{"compound": "Hf2Zr2Se7Te", "space_group": "Cm", "system": "+2% uniaxial strain along [001], other dimensions held", "method": "r2SCAN+D3(BJ)", "energy difference ΔE with respect to the unstrained lattice [meV atom⁻¹]": 3.606, "σ (uniaxial, tension positive) [GPa]": 2.192}